Computed values

formula & symmetry & system & theory & result \\
\hline
orthorhombic Sc₂TiO & No. 65 & at the lattice parameters of Sc₂ZrO & r2SCAN meta-GGA & average DOS within approximately ±0.2 eV of the Fermi level 0.848 states/eV per atom; average electron speed at the Fermi level 2.785 10⁵ m/s; ħω_p (directional average) 3.330 eV; directionally averaged resistivity–mean free path product 14.01 10⁻¹⁶ Ω m² \\
Sr2Au2ZnSi5 & Amm2 & +1% uniaxial strain along [100], other dimensions held & r2SCAN meta-GGA & average DOS within approximately ±0.2 eV of the Fermi level 0.347 states/eV per atom; E_strain 0.581 meV/atom; uniaxial stress (+ tensile, − compressive) 1.055 GPa \\
tetragonal ordered TiTa₀.₅Nb₀.₅Ge & No. 115 & at the lattice parameters of Sc₂TaNbGe₂ & DFT (PBEsol) & average DOS within approximately ±0.2 eV of the Fermi level 0.678 states/eV per atom; ħω_p (directional average) 3.500 eV; ħω_p,ab 3.899 eV; c-axis Drude plasma frequency 2.519 eV; directionally averaged resistivity–mean free path product 16.31 10⁻¹⁶ Ω m²; (ρλ)_ab 14.38 10⁻¹⁶ Ω m² \\
ZrRuAu2 & P4/mmm & - & AM05 & average DOS within approximately ±0.2 eV of the Fermi level 0.176 states/eV per atom; average electron speed at the Fermi level 3.917 10⁵ m/s \\
hexagonal Au₃Pd & No. 194 & - & vdW-DF-cx & average DOS within approximately ±0.2 eV of the Fermi level 0.306 states/eV per atom \\
orthorhombic IrB (iridium monoboride) & No. 71 & - & HISS & average DOS within approximately ±0.2 eV of the Fermi level 0.251 states/eV per atom; average electron speed at the Fermi level 6.948 10⁵ m/s \\
rhombohedral Zn₂Al₃ & No. 166 & - & r²SCAN-L & average DOS within approximately ±0.2 eV of the Fermi level 0.341 states/eV per atom \\
hexagonal Ti₂PtAgAl₂ & No. 187 & - & DFT (PBEsol) & average DOS within approximately ±0.2 eV of the Fermi level 0.821 states/eV per atom; ħω_p (directional average) 4.235 eV; ħω_p,ab 2.630 eV; c-axis Drude plasma frequency 6.324 eV; directionally averaged resistivity–mean free path product 10.10 10⁻¹⁶ Ω m²; (ρλ)_ab 24.70 10⁻¹⁶ Ω m² \\
hexagonal TaGe₂ (tantalum digermanide) & No. 180 & under 15 GPa & DFT-LDA & average DOS within approximately ±0.2 eV of the Fermi level 0.357 states/eV per atom \\
hexagonal CaYPt₄Zn₂ & No. 187 & - & HSE06 hybrid DFT & average DOS within approximately ±0.2 eV of the Fermi level 0.332 states/eV per atom \\
tetragonal CoCu₅ & No. 123 & at the lattice parameters of CoPt₅ & DFT (PBEsol) & average DOS within approximately ±0.2 eV of the Fermi level 0.739 states/eV per atom; spin polarization near the Fermi level -51.59 %; largest on-site spin moment 1.865 μB \\
rock-salt scandium phosphide & - & - & DFT-LDA & average DOS within approximately ±0.2 eV of the Fermi level 0.135 states/eV per atom \\
tetragonal MnCoZn₄ & No. 123 & -3% uniaxial deformation along [100] & DFT-LDA & average DOS within approximately ±0.2 eV of the Fermi level 0.638 states/eV per atom; spin polarization near the Fermi level -28.71 %; largest on-site spin moment 2.465 μB \\
tetragonal ZrPtCu₂ & No. 123 & - & AM05+SOC & average DOS within approximately ±0.2 eV of the Fermi level 1.062 states/eV per atom \\
stannite copper manganese tin selenide & - & biaxially strained by +2% in the (001) plane & N12 & average DOS within approximately ±0.2 eV of the Fermi level 0.249 states/eV per atom; spin polarization near the Fermi level 22.37 %; largest on-site spin moment 3.909 μB; E_strain 3.406 meV/atom; mean biaxial stress (tension positive) 1.272 GPa \\
BaHfAs2 & P63/mmc & - & WC & average DOS within approximately ±0.2 eV of the Fermi level 0.198 states/eV per atom \\
tetragonal HfTiMnNi & No. 99 & at the lattice parameters of HfTiMnRh & r2SCAN meta-GGA & average DOS within approximately ±0.2 eV of the Fermi level 0.667 states/eV per atom; average electron speed at the Fermi level 3.508 10⁵ m/s \\
Sc2SiTe & R-3m & -1% biaxial strain in the (10-10) plane & HSE06 hybrid DFT & average DOS within approximately ±0.2 eV of the Fermi level 0.119 states/eV per atom; E_strain 2.010 meV/atom; mean biaxial stress (tension positive) -1.407 GPa \\
trigonal Co₂Al₂Si & No. 164 & -2% uniaxial deformation along [0001] & HISS & average DOS within approximately ±0.2 eV of the Fermi level 0.395 states/eV per atom; E_strain 4.271 meV/atom; uniaxial stress (+ tensile, − compressive) -5.836 GPa \\
LuAl2Si2 & P-3m1 & +1.6% biaxial strain in the (0001) plane, other dimensions held & DFT (PBEsol) & average DOS within approximately ±0.2 eV of the Fermi level 0.284 states/eV per atom; E_strain 5.847 meV/atom; mean biaxial stress (tension positive) 2.979 GPa \\
rhombohedral ZrNbC₂ & No. 160 & - & PBEsol+SOC & average DOS within approximately ±0.2 eV of the Fermi level 0.530 states/eV per atom; average electron speed at the Fermi level 2.888 10⁵ m/s \\
Nb8Tl & Fmmm & - & rev-vdW-DF2 & average DOS within approximately ±0.2 eV of the Fermi level 0.947 states/eV per atom \\
NbAl7 & Fm-3m & - & DFT-LDA & average DOS within approximately ±0.2 eV of the Fermi level 0.572 states/eV per atom \\
orthorhombic Ti₄Ru₃Al & No. 47 & - & DFT-LDA & average DOS within approximately ±0.2 eV of the Fermi level 0.498 states/eV per atom \\
HfFeNiSi2 & I-4m2 & -2.4% uniaxial strain along [001], other dimensions held & N12-SX & average DOS within approximately ±0.2 eV of the Fermi level 0.254 states/eV per atom \\
tetragonal Sc₂NiGa & No. 123 & - & DFT (PBEsol) & average DOS within approximately ±0.2 eV of the Fermi level 0.635 states/eV per atom; average electron speed at the Fermi level 3.604 10⁵ m/s; Hill shear modulus 46.11 GPa; polycrystalline Young's modulus (Hill) 120.0 GPa; C11 152.4 GPa; C12 71.20 GPa \\
cubic Nb₂FeMn & No. 225 & - & DFT-LDA & average DOS within approximately ±0.2 eV of the Fermi level 0.908 states/eV per atom; average electron speed at the Fermi level 3.114 10⁵ m/s; spin polarization near the Fermi level 45.78 %; largest on-site spin moment 0.698 μB \\
orthorhombic Ir₂CuZn₄ & No. 65 & at the lattice parameters of Ir₂AuZn₄ & r2SCAN meta-GGA & average DOS within approximately ±0.2 eV of the Fermi level 0.256 states/eV per atom \\
orthorhombic YZrCu₂ & No. 38 & - & DFT (PBEsol) & average DOS within approximately ±0.2 eV of the Fermi level 1.161 states/eV per atom; average electron speed at the Fermi level 1.958 10⁵ m/s; ħω_p (directional average) 3.034 eV; directionally averaged resistivity–mean free path product 13.88 10⁻¹⁶ Ω m² \\
cubic Ti₂RhZn & No. 225 & at the lattice parameters of Sc₂RhZn & HSE06 hybrid DFT & average DOS within approximately ±0.2 eV of the Fermi level 0.969 states/eV per atom; average electron speed at the Fermi level 2.803 10⁵ m/s \\
cubic MgAgPtZn & No. 216 & - & rMS-RPBEl & average DOS within approximately ±0.2 eV of the Fermi level 0.310 states/eV per atom; average electron speed at the Fermi level 10.69 10⁵ m/s \\
Sc3AgAl2 & P4/mmm & on the lattice of Sc3CuAl2 & DFT-LDA & average DOS within approximately ±0.2 eV of the Fermi level 0.660 states/eV per atom \\